Within r²SCAN on r²SCAN+rVV10 geometries, a C atom (in C5H7O2; bonded to H and 2 C) of reacted acetylacetone (enol) (split into C5H7O2 (on Hf) and H (on O)) on clean amorphous HfO2 surface (θ = 0.84 nm⁻²) (remark: one small patch, and a learned potential made the glass; other products may be lower) is found to have a ground-state QTAIM charge of C of 0.09 e, a Bader charge on C in the core-hole state, including the charge of the hole of -1.22 e and a gain in QTAIM electron population of the adsorbate due to the core hole (exaggerates the charge transfer) of 0.16. Within transition-state theory on RPBE//r²SCAN+rVV10, the reaction O-In(NMe2)2* + H2O → O-In(NMe2)(OH)* + HNMe2 (co-reactant's ligand exchange; following O-H* + In(NMe2)3 → O-In(NMe2)2* + HNMe2; the grafted In is bonded to one O and one OH of the surface) on α-cristobalite SiO2(101) with a single-silanol density of 4.9 nm⁻² (1.63 nm² supercell) (remark: r2SCAN+rVV10 missed its lab check on barriers; a barrierless path may exist; a lower path may exist; the starting surface has a lower form) is found to have a log10(kf/s⁻¹) at 100 °C starting from the adsorbed pre-reaction complex of 9.9, a log10(kf/s⁻¹) at 200 °C starting from the adsorbed pre-reaction complex of 10.5, a log10(kf/s⁻¹) at 300 °C starting from the adsorbed pre-reaction complex of 11.0 and a log10(kf/s⁻¹) at 400 °C starting from the adsorbed pre-reaction complex of 11.3.